Crystal, System, Theory, Result
second intermediate in the aqueous cleavage of the Zr-N bond of ZrF3-NHZr(OH)3 (a cluster model of the oxidised surface of a nitride of Zr) by H2O2 (keeping its O-O bond), "3 further explicit waters, etchant at 1 mol/L, a path on which the metal first binds the new group; at this point: with the bond whole and a new group other than water on the metal", ωB97M-V/SMD//B3LYP-D4, Wiberg bond order (WBO) of the zirconium–nitrogen bond to the leaving group 0.40; IAO partial charge of the central Zr 1.79 e; IAO atomic charge on the departing N atom -0.97 e
intermediate in the aqueous cleavage of the Zr-N bond of Zr(OH)3-NHZr(OH)3 (a cluster model of the oxidised surface of a nitride of Zr) by F⁻, "3 further explicit waters, etchant at 1 mol/L, a path on which the metal first binds the new group; at this point: with the bond whole and a new group other than water on the metal", ωB97M-V/SMD//B3LYP-D4, Wiberg bond order (WBO) of the zirconium–nitrogen bond to the leaving group 0.46; IAO partial charge of the central Zr 1.74 e; IAO atomic charge on the departing N atom -1.00 e; Wiberg index of the Zr–F bond just formed 0.59